First-principles data

| Formula | Symmetry | System | Functional | Remark | Mean outward shift of the defect site's first shell of neighbours [Å] | Largest shift of a host atom [Å] |
|---|---|---|---|---|---|---|
| F5MgMo | C2/c, no. 15 | neutral F vacancy (site 1 of 3), supercell size: 28 atoms | r2SCAN | not the ground state; doubtful: the run may have ended in a false, metastable or unconverged electronic or spin state | -0.274 | 0.515 |
| Pt3S3Se5Sn | Pm, no. 6 | neutral Sn-on-Pt antisite defect (next to 3 S and 3 Se), supercell size: 24 atoms | r2SCAN+D3(BJ) | - | 0.157 | 0.178 |
| Ga2AlSb3 | P63mc | neutral Al vacancy, 36-atom cell | r2SCAN | - | -0.281 | 0.284 |
| Au2Bi3Cu4Sn3 | P3m1, no. 156 | neutral Cu vacancy (site 1 of 4), supercell size: 36 atoms | r2SCAN | - | -0.050 | 0.085 |
| ordered Cd0.125Zn0.875Se0.125Te0.875 | Pm, no. 6 | neutral Zn-on-Te antisite defect (site 6 of 7), supercell size: 32 atoms | r2SCAN | - | -0.134 | 0.643 |
| AsCr3Cu2S8 | R-3m, no. 166 | neutral Cr vacancy, supercell size: 28 atoms | PBEsol | - | 0.043 | 0.178 |
| CaMoO4 (calcium molybdate) | I41/amd, no. 141 | neutral O vacancy, supercell size: 48 atoms | r2SCAN | - | 0.206 | 0.215 |
| CdS3Sn2 | Imm2, no. 44 | neutral Cd vacancy, supercell size: 30 atoms | r2SCAN+rVV10 | - | 0.485 | 0.593 |
| AlPd6Ta | P4/mmm, no. 123 | neutral Ta-on-Al antisite defect, supercell size: 32 atoms | r2SCAN | - | -0.013 | 0.018 |
| Ge4La3Pt4 | Immm, no. 71 | neutral La vacancy (12-fold site), supercell size: 33 atoms | r2SCAN | - | 0.004 | 0.044 |
| Ba3OSn | Imma, no. 74 | neutral Ba vacancy (13-fold site), supercell size: 30 atoms | r2SCAN | - | 0.154 | 0.367 |
| Cu2LaNi | R3m, no. 160 | neutral Cu vacancy (10-fold site), supercell size: 32 atoms | r2SCAN | - | -0.018 | 0.249 |
| YbMn2Ge2 | I4/mmm | neutral Ge vacancy, 25-atom cell | PBEsol | - | -0.087 | 0.097 |
| Br4Cs2I2Tc | I4/mmm, no. 139 | neutral I vacancy, supercell size: 36 atoms | r2SCAN | - | 0.523 | 0.523 |
| CGeY3 | Cmcm, no. 63 | neutral Ge-on-C antisite defect, supercell size: 30 atoms | r2SCAN | - | 0.225 | 0.271 |
| AlSb2Ti5 | C2/c, no. 15 | neutral Al vacancy, supercell size: 32 atoms | r2SCAN | - | -0.024 | 0.044 |